Computed values

Ru(0001) (clean surface), reaction benzotriazole → C6H4N3* + H* (by C-H scission), cell footprint 1.01 nm²
functional: r2SCAN+rVV10
remark: not checked against measurements
adsorbed-product state energy with respect to the isolated reactants: -2.91 eV

the reaction AlH(CH3)F* → Al(CH3)F* + H* on Al/Rh-terminated RhAl(110)
functional: r2SCAN+rVV10//rev-vdW-DF2
remark: this method puts whole depositions too far uphill
reaction energy with each species adsorbed separately: 0.07 eV

amorphous Al2O3 surface bearing 7.2 OH groups per nm², reaction MoOF4 → MoOF3* + F* at a full inhibitor layer of aniline (bound by aniline + OH* → C6H6N* + H2O; 4.5 per nm²), cell footprint 1.11 nm²
functional: r2SCAN+rVV10
remark: not checked against measurements; in the adsorbed product the ligand only bridges to the surface; one patch of a glass that a learned potential made; the slab has a lower form
adsorbed-product state energy with respect to the isolated reactants: -0.33 eV

step in which adsorbed CH3CH and adsorbed O react to give adsorbed CH2CH and adsorbed OH on Cu(111)
functional: rev-vdW-DF2
remark: not checked against measurements
reaction energy with each species adsorbed separately: -0.43 eV

fragmentation of cyclo[CH(SiCl)CHCHCHCH] into cyclopentadienyl and SiCl (all species adsorbed) on the (021) plane of C49-TiSi2 (Si termination, axes ordered a < c < b)
functional: r2SCAN+rVV10//rev-vdW-DF2
remark: not checked against measurements
reaction energy with each species adsorbed separately: 0.05 eV

cyclo[CCH(O)CH2CH2CCHCH2CH2](ads) + O(ads) → cyclo[CCH(O)CH2CH2CCHCH2CH](ads) + OH(ads) on Rh(111)
functional: RPBE//rev-vdW-DF2
remark: not checked against measurements
reaction energy with each species adsorbed separately: -0.03 eV

the reaction TiF4* → TiF3* + F* on N/Ti-terminated TiN(100)
functional: optB88-vdW//rev-vdW-DF2
remark: this method puts whole depositions too far uphill
reaction energy with each species adsorbed separately: 1.21 eV

the reaction Mo(CH3C(CH2)(CH3)N)* → Mo* + CH3C(CH2)(CH3)N* on Mo(321)
functional: rev-vdW-DF2
remark: this method puts whole depositions too far uphill
reaction energy with each species adsorbed separately: -0.14 eV

the reaction W((CH3)3CN)2(N(CH3)2)* → W((CH3)3CN)2* + N(CH3)2* on W(110)
functional: r2SCAN+rVV10//rev-vdW-DF2
remark: this method puts whole depositions too far uphill
reaction energy with each species adsorbed separately: -0.40 eV

Si(100)(2×1) with two F atoms per dimer (one on each Si), etch step (*Si)2(*SiF)CF + F2(g) → (*Si)(*SiF)CF2 + *SiF (F2 breaking the C-Si back bond; C in place of the reacting Si atom), computational cell spanning 1.18 nm² in the surface plane
functional: rev-vdW-DF2//r2SCAN+rVV10
remark: not checked against measurements
E(product) − E(separated reactants): -5.20 eV

reaction Ni(CH2CHCH2)(Cp)* + H* → Ni(CH2CHCH2)* + CpH* on Ni/Si-terminated NiSi(111)
functional: rev-vdW-DF2
remark: this method puts whole depositions too far uphill
reaction energy with each species adsorbed separately: -1.98 eV

amorphous Ta2O5 surface bearing 4.7 OH groups per nm², reaction O-H* + HfCp2Me2 → O-Hf(C5H5)2Me* + CH4 (HfCp2Me2 = bis(cyclopentadienyl)dimethylhafnium), cell footprint 1.27 nm²
functional: ωB97M-V//r2SCAN+rVV10
remark: not checked against measurements; one patch of a glass that a learned potential made; the slab has a lower form
adsorbed-product state energy with respect to the isolated reactants: -3.24 eV
reaction energy including product desorption, relative to the separated reactants: -2.99 eV
byproduct desorption energy, E_des: 0.25 eV

amorphous SiO2 surface bearing 4.1 OH groups per nm², reaction [C2H3O2]* + Ru(dmpd)2 → dmpd* + [C2H3O2]Ru(dmpd) (Ru(dmpd)2 = bis(2,4-dimethylpentadienyl)ruthenium) at a full inhibitor layer of acetic acid (bound by AcOH + OH* → C2H3O2* + H2O; 3.4 per nm²), less one molecule per cell,, cell footprint 1.45 nm²
functional: HSE06-D3(BJ)//r2SCAN+rVV10
remark: not checked against measurements; a spectator ligand has slipped on or left its metal; one patch of a glass that a learned potential made; the slab has a lower form
adsorbed-product state energy with respect to the isolated reactants: 0.86 eV

non-crystalline Si3N4 with 4.3 surface NH2 and 4.3 surface NH per square nanometer, reaction [C4H10O3Si]H* + Hf(NMe2)4 → [C4H10O3Si]Hf(NMe2)3* + HNMe2 (Hf(NMe2)4 = tetrakis(dimethylamido)hafnium) at a full inhibitor layer of butyltrihydroxysilane (bound by Si(nBu)(OH)3 + NH2* → SiC4H11O3* + NH3; 3.4 per nm²), less one molecule per cell,, cell footprint 1.16 nm²
functional: HSE06-D3(BJ)//r2SCAN+rVV10
remark: not checked against measurements; its edge-sharing tetrahedra may be unusually reactive; one patch of a glass that a learned potential made; the reference layer relaxed to a lower form; the slab has a lower form
adsorbed-product state energy with respect to the isolated reactants: -1.77 eV

organosilicate glass (SiCOH) with one methyl group to each Si (modelled as Si22C22O33H66), reaction Si-O + HF → Si-F + H-O of one molecule with one Si-O bond, at one 1.63 Å bond picked for a low transition state, with the attacked Si bonded to 3 O and 1 C, and the leaving O to 2 Si at an angle of 132° to the bond
functional: PBE0-D3(BJ) on r2SCAN+rVV10 geometries
remark: the same calculation in r2SCAN+rVV10 missed its lab check on reaction energies; the glass is a bond-switching model
E(product) − E(empty glass) − E(free molecule): -0.20 eV

surface reaction SiHOC(CH3)(CHC(CH3)(O))_ads → acac_ads + SiH_ads on Ir(111), acac: acetylacetonate
functional: r2SCAN+rVV10//rev-vdW-DF2
remark: not checked against measurements
reaction energy with each species adsorbed separately: 0.24 eV

P-doped amorphous SiO2 (PSG) with eight Si atoms for every P atom (simulation cell Si32P4O74), reaction Si-O + H2O → Si-OH + H-O of one molecule with one Si-O bond, min. found across such bonds
functional: PBE0-D3(BJ) on r2SCAN+rVV10 geometries
remark: the same calculation in r2SCAN+rVV10 missed its lab check on reaction energies; the glass is a bond-switching model
E(product) − E(empty glass) − E(free molecule): -0.82 eV

CH3Br(ads) → CH3(ads) + Br(ads) on Si-terminated tetragonal MoSi2(112)
functional: rev-vdW-DF2
remark: not checked against measurements
reaction energy with each species adsorbed separately: -2.27 eV

Si(110) surface with its remaining dangling bonds terminated by H, reaction SnH3* → SnH* + H2(g) (elimination from an adsorbed fragment; the group's H leaves with one of its own H atoms) at two bonded surface atoms (Ge-SnH3 and Ge-H), cell cross-section 1.25 nm² parallel to the surface
functional: RPBE//r2SCAN+rVV10
remark: not checked against measurements; the surface rearranged as it relaxed
E_rxn to fully separated products: 0.27 eV
ΔE_rxn (adsorbed products, before desorption): 0.30 eV
E_des (product): -0.03 eV

the reaction Ti(CH3CH(CH2)CH3)(CH3)Cl2* + H* → Ti(CH3)Cl2* + CH3CH(CH3)CH3* on Al-terminated γ-TiAl(110)
functional: RPBE//rev-vdW-DF2
remark: this method puts whole depositions too far uphill; may include the slab's own magnetism
reaction energy with each species adsorbed separately: -0.52 eV

the reaction Al(N(CH3)2)Cl2* → Al(N(CH3)2)Cl* + Cl* on Al-terminated θ-CuAl2(001)
functional: rev-vdW-DF2
remark: this method puts whole depositions too far uphill
reaction energy with each species adsorbed separately: 0.02 eV

amorphous HfO2 surface bearing 6.7 OH groups per nm², reaction O-H* + Hf(NEtMe)4 → O-Hf(NEtMe)3* + HNEtMe (Hf(NEtMe)4 = tetrakis(ethylmethylamido)hafnium) at a full inhibitor layer of (dimethylamino)trimethylsilane (bound by SiMe3(NMe2) + H* → SiC3H9* + C2H7N; 2.5 per nm²), less one molecule per cell,, cell footprint 1.19 nm²
functional: HSE06-D3(BJ)//r2SCAN+rVV10
remark: not checked against measurements; one patch of a glass that a learned potential made
adsorbed-product state energy with respect to the isolated reactants: -1.74 eV
reaction energy including product desorption, relative to the separated reactants: -2.14 eV

surface reaction CHCHCC_ads → C2H2_ads + C2_ads on CoSi2(111), Si termination
functional: RPBE//rev-vdW-DF2
remark: not checked against measurements
reaction energy with each species adsorbed separately: 0.17 eV